Calculated properties

## free-standing (112) slab of tetragonal (P42/nmc) HfO2 with 8 cation layers, indexed in a 3.6 × 3.6 × 5.2 Å basis, double-sided NH3 adsorption, 3 per side per 36 Å² cell
LDA on r²SCAN+rVV10 geometries results
remark: not checked against measurements; the film left that phase as it relaxed, and what it became depends on the search; some molecules are loosely bound and turn easily; sensitive to the arrangement of H
magnitude of the vacuum potential step across the slab: 0.00 eV

## free-standing (110) slab of tetragonal (P42/nmc) Hf0.5Zr0.5O2 with 6 cation layers, Miller indices referred to a 3.6 × 3.6 × 5.2 Å cell, alternating Hf and Zr planes, 2 HF adsorbed per 26 Å² cell on each surface
PBEsol on r²SCAN+rVV10 geometries results
remark: not checked against measurements; it may have no barrier to the lower form; sensitive to the arrangement of H; only metastable
magnitude of the vacuum potential step across the slab: 0.00 eV

## free-standing (100) slab of tetragonal (P42/nmc) ZrO2 with 8 cation layers, indexed in a 3.6 × 3.6 × 5.2 Å basis, double-sided HCl adsorption, 3 per side per 37 Å² cell
r²SCAN+rVV10 results
remark: not checked against measurements; some molecules are loosely bound and turn easily; sensitive to the arrangement of H
magnitude of the vacuum potential step across the slab: 0.00 eV